formula & space group & theory & result \\
\hline
LiZn2ReN4 & Pmn21 & r²SCAN shifted to the HSE06 gap & refractive index along the a axis at 589 nm 2.60; refractive index at 589 nm for light polarized along b 2.73; real part of the refractive index for E ∥ c at 589 nm 2.73 \\
CoGa2Ir2MnTi2 & P-4m2, no. 115 & r²SCAN & net spin moment 0.22 μB/atom \\
C26H16CuN4O4 & P-1, no. 2 & HSE06 & calculated VBM–CBM gap 3.36 eV \\
GeNi2Si & P21/m, no. 11 & r²SCAN & bulk modulus B_0 163 GPa \\
Ca2Rh3 & Immm & r²SCAN & nearest-neighbour Rh–Rh distance 2.45 Å; nearest-neighbour Ca–Rh distance 3.02 Å \\
Al2Pd3Ti4 & C2/m, no. 12 & r²SCAN & enthalpy of formation -0.60 eV/atom \\
BaN4O4Si4Sr & P1, no. 1 & r²SCAN & modulus of elasticity in shear 52.6 GPa; elastic modulus (E) 134 GPa; lateral contraction ratio ν 0.28; crystal density 4.05 g/cm^3; bulk modulus 92.3 GPa; universal anisotropy 3.4 \\
WOF3 & C2/m & r²SCAN+U+rVV10 & nearest-neighbour W–O distance 1.84 Å; nearest-neighbour W–F distance 1.87 Å \\
AuPd4Se & C2/c, no. 15 & r²SCAN & unscreened Drude plasma energy 3.77 eV; minimum unscreened plasma energy over polarizations 3.48 eV; localized surface plasmon resonance quality factor −ε_1/ε_2 at 633 nm 0.35; α_s (opaque sample) 36 %; VLT (10 nm film) 24 %; hyperbolic window width 0.00 eV \\
Sc3ZnZr2 & P4/mmm, no. 123 & r²SCAN & V_zz at the Zr nucleus -0.94 ×10²¹ V/m²; Zr-site field-gradient asymmetry parameter 0.00; Zr quadrupolar coupling magnitude 4.02 MHz; position of the highest-frequency peak in the zirconium NQR spectrum 1.21 MHz; V_zz at the Zn nucleus -2.03 ×10²¹ V/m²; Zn-site field-gradient asymmetry parameter 0.00 \\
MgCrO4·5H2O & P-1, no. 2 & r²SCAN+rVV10 & second-order elastic constant C45 -2.3 GPa; second-order elastic constant C46 -3.9 GPa; second-order elastic constant C56 0.1 GPa \\
RbKV2O6 & C2/c & r²SCAN+SOC & hole-band spin splitting 0.00 meV; VB spin-splitting coefficient α 0.00 eV Å; spin splitting of the conduction band 0.00 meV; spin-splitting parameter α of the conduction band 0.00 eV Å \\
Tl6MnCl8 & Fm-3m & r²SCAN+U+rVV10 & Mn atomic magnetic moment μ(Mn) 4.53 μ_B \\
In4Mg3Pd2 & C2/m, no. 12 & r²SCAN & worst-axis ρ_0λ 20.1 ×10⁻¹⁶ Ω m² \\
GaIn2S6Y & C2/c, no. 15 & r²SCAN+rVV10 & average Y Bader charge 2.07 e; average In Bader charge 1.41 e; average Ga Bader charge 1.30 e; average S Bader charge -1.03 e \\
AsLaSe3 & Pnma, no. 62 & r²SCAN & average Bader volume per La atom 21.6 Å^3; average Bader volume per As atom 17.7 Å^3; average Bader volume per Se atom 27.8 Å^3 \\